Computed values

When ZrSnF6 (Cmme) is calculated with r2SCAN and r2SCAN+rVV10 (remark: has imaginary modes), the electronic contribution to the dielectric constant is 3.04, the real part of the refractive index is 1.74, the birefringence δ is 0.067, the reflectance in the transparent region below the gap is 0.074, the high-frequency polarizability α∞ is 10.7 Å³ per formula unit and the highest LO frequency of the IR-active modes is 600 cm^-1. When GaRhF6 (R-3) is calculated with DFT-HSE06, the electronic contribution to the dielectric constant is 2.68, the real part of the refractive index is 1.64, the birefringence δ is 0.027, the reflectance in the transparent region below the gap is 0.058 and the high-frequency polarizability α∞ is 7.95 Å³ per formula unit. When spinel Y2CdS4 (#227) is calculated with r2SCAN and r2SCAN+rVV10, the electronic contribution to the dielectric constant is 5.54, the ε0 − ε∞ is 7.21, the real part of the refractive index is 2.35, the birefringence δ is 0.000, the reflectance in the transparent region below the gap is 0.163 and the high-frequency polarizability α∞ is 25.3 Å³ per formula unit. We ran DFT-r2SCAN on MgTiN2 (Pnma) and found that its electronic contribution to the dielectric constant is 7.53, its ε0 − ε∞ is 72.4, its real part of the refractive index is 2.74, its birefringence δ is 0.277, its reflectance in the transparent region below the gap is 0.217 and its high-frequency polarizability α∞ is 7.48 Å³ per formula unit. When LaScMoO6 (#149) is calculated with DFT-HSE06, the electronic contribution to the dielectric constant is 4.38, the real part of the refractive index is 2.09, the birefringence δ is 0.135, the reflectance in the transparent region below the gap is 0.125 and the high-frequency polarizability α∞ is 15.7 Å³ per formula unit. When C5H8ClN3 (#12) is calculated with r2SCAN and r2SCAN+rVV10, the electronic contribution to the dielectric constant is 2.95, the ε0 − ε∞ is 2.02, the real part of the refractive index is 1.72, the birefringence δ is 0.323, the reflectance in the transparent region below the gap is 0.070 and the high-frequency polarizability α∞ is 15.0 Å³ per formula unit. We ran DFT-r2SCAN on Ca6N2Se3 (#167) and found that its electronic contribution to the dielectric constant is 5.38, its ε0 − ε∞ is 9.31, its real part of the refractive index is 2.32, its birefringence δ is 0.009, its reflectance in the transparent region below the gap is 0.158 and its high-frequency polarizability α∞ is 34.0 Å³ per formula unit. When BaGeSi3O9 (#188) is calculated with DFT-HSE06, the electronic contribution to the dielectric constant is 2.73, the real part of the refractive index is 1.65, the birefringence δ is 0.019, the reflectance in the transparent region below the gap is 0.060 and the high-frequency polarizability α∞ is 15.7 Å³ per formula unit. We ran DFT-HSE06 on CaCu2O2 (#141) and found that its electronic contribution to the dielectric constant is 5.09, its real part of the refractive index is 2.26, its birefringence δ is 0.079, its reflectance in the transparent region below the gap is 0.149 and its high-frequency polarizability α∞ is 8.99 Å³ per formula unit. When antifluorite Na2Te is calculated with DFT-HSE06, the electronic contribution to the dielectric constant is 3.91, the real part of the refractive index is 1.98, the birefringence δ is 0.000, the reflectance in the transparent region below the gap is 0.108 and the high-frequency polarizability α∞ is 11.2 Å³ per formula unit. When Ta2Mo2O11 (#166) is calculated with DFT-HSE06, the electronic contribution to the dielectric constant is 3.91, the real part of the refractive index is 1.98, the birefringence δ is 0.123, the reflectance in the transparent region below the gap is 0.108 and the high-frequency polarizability α∞ is 26.9 Å³ per formula unit. When SrAg(SeO3)2 (#15) is calculated with r2SCAN and HSE06, the electronic contribution to the dielectric constant is 3.65, the ε0 − ε∞ is 3.83, the real part of the refractive index is 1.91, the birefringence δ is 0.457, the reflectance in the transparent region below the gap is 0.098 and the high-frequency polarizability α∞ is 18.4 Å³ per formula unit. When YAsTe (#62) is calculated with r2SCAN and r2SCAN+rVV10, the electronic contribution to the dielectric constant is 18.0, the ε0 − ε∞ is 6.37, the real part of the refractive index is 4.25, the birefringence δ is 0.631, the reflectance in the transparent region below the gap is 0.383 and the high-frequency polarizability α∞ is 15.3 Å³ per formula unit. We ran DFT-HSE06 on Zn2(O2)(SeO4)2 (#14) and found that its electronic contribution to the dielectric constant is 2.58, its real part of the refractive index is 1.61, its birefringence δ is 0.025, its reflectance in the transparent region below the gap is 0.054 and its high-frequency polarizability α∞ is 16.8 Å³ per formula unit. When BaSc2Ge3O10 (P21/m) is calculated with DFT-HSE06, the electronic contribution to the dielectric constant is 3.35, the real part of the refractive index is 1.83, the birefringence δ is 0.049, the reflectance in the transparent region below the gap is 0.086 and the high-frequency polarizability α∞ is 22.3 Å³ per formula unit. When SnTaV3O12 (#161) is calculated with DFT-r2SCAN, the electronic contribution to the dielectric constant is 3.74, the ε0 − ε∞ is 11.7, the real part of the refractive index is 1.93, the birefringence δ is 0.055, the reflectance in the transparent region below the gap is 0.101 and the high-frequency polarizability α∞ is 32.8 Å³ per formula unit. We ran DFT-HSE06 on Sr2ZnZrS5 (#36) and found that its electronic contribution to the dielectric constant is 5.68, its real part of the refractive index is 2.38, its birefringence δ is 0.204, its reflectance in the transparent region below the gap is 0.167 and its high-frequency polarizability α∞ is 30.0 Å³ per formula unit. We ran DFT-HSE06 on Sr3Si2As4 (#15) and found that its electronic contribution to the dielectric constant is 8.15, its real part of the refractive index is 2.85, its birefringence δ is 0.142, its reflectance in the transparent region below the gap is 0.232 and its high-frequency polarizability α∞ is 40.5 Å³ per formula unit. When SrZrN2 (#166) is calculated with DFT-r2SCAN, the electronic contribution to the dielectric constant is 9.07, the ε0 − ε∞ is 169, the real part of the refractive index is 3.01, the birefringence δ is 0.210, the reflectance in the transparent region below the gap is 0.251 and the high-frequency polarizability α∞ is 10.1 Å³ per formula unit. When Cu2As2O7 (#12) is calculated with r2SCAN and HSE06 (remark: has imaginary modes), the electronic contribution to the dielectric constant is 3.43, the real part of the refractive index is 1.85, the birefringence δ is 0.147, the reflectance in the transparent region below the gap is 0.089, the high-frequency polarizability α∞ is 14.5 Å³ per formula unit and the highest LO frequency of the IR-active modes is 1029 cm^-1. When InSbTe3 (#160) is calculated with DFT-HSE06, the electronic contribution to the dielectric constant is 21.6, the real part of the refractive index is 4.64, the birefringence δ is 0.731, the reflectance in the transparent region below the gap is 0.417 and the high-frequency polarizability α∞ is 33.5 Å³ per formula unit. We ran DFT-HSE06 on AgTeO4 (P21/c) and found that its electronic contribution to the dielectric constant is 6.10, its real part of the refractive index is 2.47, its birefringence δ is 0.403, its reflectance in the transparent region below the gap is 0.180 and its high-frequency polarizability α∞ is 10.7 Å³ per formula unit. We ran DFT-r2SCAN on monoclinic BaBiO3 (#12) and found that its electronic contribution to the dielectric constant is 8.41, its ε0 − ε∞ is 26.2, its real part of the refractive index is 2.90, its birefringence δ is 0.123, its reflectance in the transparent region below the gap is 0.237 and its high-frequency polarizability α∞ is 14.1 Å³ per formula unit. Experiment gives it an electronic permittivity of 5.7. When PbF4 (#139) is calculated with r2SCAN and r2SCAN+rVV10, the electronic contribution to the dielectric constant is 2.84, the ε0 − ε∞ is 7.61, the real part of the refractive index is 1.68, the birefringence δ is 0.017, the reflectance in the transparent region below the gap is 0.065 and the high-frequency polarizability α∞ is 6.40 Å³ per formula unit. When half-Heusler NbIrSn is calculated with DFT-r2SCAN, the electronic contribution to the dielectric constant is 19.6, the ε0 − ε∞ is 10.2, the real part of the refractive index is 4.43, the birefringence δ is 0.000, the reflectance in the transparent region below the gap is 0.399 and the high-frequency polarizability α∞ is 12.3 Å³ per formula unit. When BaCuCoF6 (C2) is calculated with r2SCAN+U and HSE06, the electronic contribution to the dielectric constant is 2.20, the ε0 − ε∞ is 5.60, the real part of the refractive index is 1.48, the birefringence δ is 0.034, the reflectance in the transparent region below the gap is 0.038 and the high-frequency polarizability α∞ is 9.57 Å³ per formula unit. When Sr3AgSbO6 (R-3c) is calculated with DFT-HSE06, the electronic contribution to the dielectric constant is 3.60, the real part of the refractive index is 1.90, the birefringence δ is 0.080, the reflectance in the transparent region below the gap is 0.096 and the high-frequency polarizability α∞ is 18.1 Å³ per formula unit. We ran DFT-r2SCAN on glaserite-type K3TmV2O8 and found that its electronic contribution to the dielectric constant is 3.16, its ε0 − ε∞ is 10.6, its real part of the refractive index is 1.78, its birefringence δ is 0.009, its reflectance in the transparent region below the gap is 0.079 and its high-frequency polarizability α∞ is 22.4 Å³ per formula unit. When CsVO(PO4) (P212121) is calculated with DFT-HSE06, the electronic contribution to the dielectric constant is 2.58, the real part of the refractive index is 1.61, the birefringence δ is 0.049, the reflectance in the transparent region below the gap is 0.054 and the high-frequency polarizability α∞ is 11.4 Å³ per formula unit. We ran DFT-r2SCAN on PrZr3F15 (#160) and found that its electronic contribution to the dielectric constant is 2.43, its ε0 − ε∞ is 9.83, its real part of the refractive index is 1.56, its birefringence δ is 0.001, its reflectance in the transparent region below the gap is 0.048 and its high-frequency polarizability α∞ is 21.0 Å³ per formula unit. We ran DFT-HSE06 on Hg3S2F2 (I213) and found that its electronic contribution to the dielectric constant is 4.88, its real part of the refractive index is 2.21, its birefringence δ is 0.000, its reflectance in the transparent region below the gap is 0.142 and its high-frequency polarizability α∞ is 18.4 Å³ per formula unit. We ran DFT-r2SCAN on AgHg2BS4 (Pmn21) and found that its electronic contribution to the dielectric constant is 8.05, its ε0 − ε∞ is 10.2, its real part of the refractive index is 2.84, its birefringence δ is 0.146, its reflectance in the transparent region below the gap is 0.229 and its high-frequency polarizability α∞ is 27.9 Å³ per formula unit.